We ran r2SCAN+SOC on a vanadium dopant on a Si site in SiTa2 in I4/mcm (1 in 8) and found that its density of electronic states g(E) within roughly 0.4 eV on either side of the Fermi level is 0.618 states/eV per atom.
When the (100) surface of Ni3Cu7 in C2/m (12.4 Å film) is calculated with r2SCAN+rVV10, the density of electronic states g(E) within roughly 0.2 eV on either side of the Fermi level is 0.635 states/eV per atom.
We ran DFT-LDA on AsS2 in P21 (remark: doubtful: it includes the strain energy of another functional's geometry) and found that its formation enthalpy is -0.17 eV atom⁻¹.
We ran GAM on the (101) face of Hf3IrMn2 in P4/mmm (12.0 Å film) and found that its magnetic moment is 0.39 μB per atom.
When a neutral Ta antisite on the Mo site in MoS3SeTa in P-3m1 (36-atom cell) is calculated with r2SCAN+rVV10, the density of electronic states g(E) within roughly 0.4 eV on either side of the Fermi level is 0.402 states/eV per atom.
We ran HSE06 hybrid DFT on the (001) surface of Zn2ZrF8 in C2/m (12.8 Å film) and found that its calculated minimum vertical band gap is 7.117 eV.
When the (11-20) surface of Ge3SeTe2 in P3m1 (8.2 Å film) is calculated with DFT (PBEsol), the EA is 4.13 eV.
We ran EV93 on FeCoNi2 in P-3m1 and found that its magnetic moment is 1.41 μB per atom.